Formula; Symmetry; System; Method; Remark; Result
LaMnF5; C2/c; -; DFT (PBEsol); not the ground state; largest local spin magnetic moment μ_spin 4.285 Bohr magnetons
BaLaCuS2Se; Cmcm, #63; neutral copper-on-sulfur antisite defect (Cu_S), supercell of 36 atoms; HSE06 hybrid DFT; -; "calculated widest DOS gap near the Fermi level E_F 2.169 eV; calculated highest occupied to lowest unoccupied eigenvalue gap 0.000 eV"
Pd2AsSe; P21/c, #14; -; DFT (PBEsol); -; lowest optical-branch frequency at the BZ center (negative for an imaginary mode) 52.25 cm⁻¹
Zr2TaS5Te; Cm, #8; -; HSE06+D3(BJ); -; heat of formation -1.47 eV/atom
Sc5AuAl4; P4/mmm, #123; -; DFT-LDA; doubtful; DOS within ~0.2 eV of E_F 0.709 states/eV per atom
YSn2; Fddd, #70; -; HSE06 hybrid DFT; -; DOS within ~0.4 eV of E_F 0.406 states/eV per atom
FeCoAl2; P4/mmm, #123; -; rev-vdW-DF2; -; "DOS within ~0.4 eV of E_F 0.798 states/eV per atom; spin polarization near E_F -28.24 %; largest local spin magnetic moment μ_spin 0.419 Bohr magnetons"
HfZrSe3Te; P-3m1; neutral Hf vacancy, 36-atom cell, from the pure elements; MACE-MPA-0 (machine-learned potential); doubtful: it includes the strain energy of another functional's geometry; energy of formation 6.55 eV
Nb3Si2; P4/mbm, #127; substitutional cadmium on the silicon site (Cd_Si), 1/12 substitution; WC; doubtful: it includes the strain energy of another functional's geometry; energy of substitution 2.52 eV
Hf6CuAs2; P31m, #157; neutral hafnium-on-arsenic antisite defect (Hf_As), supercell of 27 atoms; HLE17; -; DOS within ~0.4 eV of E_F 0.868 states/eV per atom
Ti2GeO6; C222, #21; -; rigid-ion Morse (force field); -; cell volume per atom 18.5 Å³ per atom
Pt2Co2SiGe; P4mm, #99; substitutional nickel on the cobalt site (Ni_Co), Ni doping level: 25%; DFT-LDA; doubtful; "net spin magnetization integrated over the cell 0.000 Bohr magnetons; largest local spin magnetic moment μ_spin 0.000 Bohr magnetons"
ZnAlPS; R3m; -; DFT (PBEsol); -; "elastic stiffness coefficient c13 45.59 GPa; elastic stiffness coefficient c33 156.2 GPa; elastic stiffness coefficient c44 35.97 GPa; ν_VRH 0.286; polycrystalline longitudinal sound velocity 6.456 km s⁻¹; aggregate shear-wave velocity V_S 3.532 km s⁻¹"
Ti3SnC; P4/mbm; -; HSE06 hybrid DFT; doubtful: it includes the strain energy of another functional's geometry; heat of formation -0.66 eV/atom
Hf2Zn2Ga; Cmmm; -; DFT (PBEsol); without LO-TO splitting; highest optical phonon frequency at Γ 261 cm⁻¹
Ca2Pd3Bi; R-3m, #166; substitutional strontium on the calcium site (Sr_Ca), Sr doping level: 25%; rev-vdW-DF2; -; DOS within ~0.4 eV of E_F 0.457 states/eV per atom
CrPtNi3; C2/m, #12; (100)-oriented surface, 19.0 Å thick film; v2-sregTM; -; DOS within ~0.2 eV of E_F 1.496 states/eV per atom
Fe11Si5; Pm-3m, #221; substitutional indium on the iron site (In_Fe) (next to 3 Fe and 5 Si), In doping level: 9.09%; DFT (PBEsol); -; "DOS within ~0.4 eV of E_F 0.732 states/eV per atom; spin polarization near E_F 6.41 %; net spin magnetization integrated over the cell 14.77 Bohr magnetons; largest local spin magnetic moment μ_spin 2.552 Bohr magnetons"
YPt2Al3; P-3m1, #164; neutral missing platinum atom (V_Pt), supercell of 54 atoms; HSE06 hybrid DFT; doubtful; DOS within ~0.4 eV of E_F 0.305 states/eV per atom
Ga2AlAs3; Cc; (010) surface, 6.9 Å film; HISS+SOC; -; valence band maximum below the vacuum level 5.78 eV
HgZnO2; I-42d, #122; (110)-oriented surface, 7.0 Å thick film; DFT (PBEsol); -; valence band maximum below the vacuum level 6.08 eV
Cd2SnBr6; C2/m; sheet, 1 layer; HSE06+D3; -; cleavage energy E_cl 0.13 J m-2
Sn2GeC; C2/m, #12; -; SG4; doubtful: it includes the strain energy of another functional's geometry; heat of formation 0.52 eV/atom
HfZrCu6; R-3, #148; (11-20)-oriented surface, 7.4 Å thick film; r2SCAN meta-GGA; -; DOS within ~0.2 eV of E_F 0.478 states/eV per atom
LaZn5Ga7; C2, #5; neutral lanthanum-on-gallium antisite defect (La_Ga) (next to 7 Ga, 1 La and 6 Zn), supercell of 26 atoms; HLE17; -; DOS within ~0.4 eV of E_F 0.517 states/eV per atom
FrSrF3; Pm-3m; -; HSE12s; -; "calculated widest DOS gap near the Fermi level E_F 8.529 eV; calculated highest occupied to lowest unoccupied eigenvalue gap 8.529 eV"
LaAuInGa2; Imm2; (100) surface, 6.5 Å film; DFT-LDA; -; DOS within ~0.2 eV of E_F 0.609 states/eV per atom
TiSnS4; P3m1, #156; neutral missing tin atom (V_Sn) (site 2 of 2), supercell of 36 atoms; r2SCAN+D3(BJ); -; "average outward movement of the atoms coordinating the defect site -0.043 angstrom; maximum change in position of a host atom 0.067 angstrom"
KTlCdSnTe4; I222, #23; (010)-oriented surface, 16.8 Å thick film; HSE06 hybrid DFT; -; valence band maximum below the vacuum level 6.03 eV
MgCd3Zn2S6; Cm, #8; -; HSE06 hybrid DFT; -; calculated bandgap energy 2.71 eV
La3NiInS7; P63, #173; substitutional chlorine on the sulfur site (Cl_S) (site 1 of 3), 1/14 substitution; r2SCAN meta-GGA; not the ground state; "unit cell dimension a 10.18 angstrom; c lattice constant 6.294 angstrom; average distance from the dopant site to its nearest neighbor 2.505 angstrom; relative change in volume per atom -0.153 %"
TiTe; P4/nmm, #129; neutral interstitial carbon atom (C_i), supercell of 32 atoms; rVV10; -; DOS within ~0.4 eV of E_F 0.802 states/eV per atom